First-principles data

HSE06 gives V₂CrS₄Se₂ in P3m1, No. 156 ((0001)-plane biaxial strain: +2.25%) (remark: doubtful: the cells may be in different spin or electronic states, so their differences needn't come from the stated change) a net moment of 0.22 μB per atom.
PBEsol predicts that CeLi₂In in P4/mmm, No. 123 (P4/mmm configuration, 67% heteroatomic pairs) has a net moment of 0.29 μB per atom.
r2SCAN predicts that BaPbCo2O6 in P-6m2 (spins ferromagnetic) has a net moment of 0.20 μB per atom.
TASK gives ZrNi8 in I4/mmm (spins alternating (001) planes) a net moment of 0.00 μB per atom.
optPBE-vdW predicts that Ba₃FeSn₂O₉ in P3̄m1, No. 164 has a net moment of 0.27 μB per atom.
vdW-DF2 gives Ni₅Cu in P6̄m2, No. 187 ((0001)-plane biaxial strain: -0.75%) a net moment of 0.40 μB per atom.
LDA predicts that MnPtCu₂ in P4/mmm, No. 123 has a net moment of 1.11 μB per atom.
HSE06 predicts that MnB₂ (manganese diboride) in P6/mmm, No. 191 (under uniaxial strain of +1.2% in the [0001] direction) has a net moment of 0.00 μB per atom. Experiment gives unstrained MnB2 (AlB2 type, P6/mmm) a saturation moment per atom of 0.0833 μB (bulk magnetic measurements).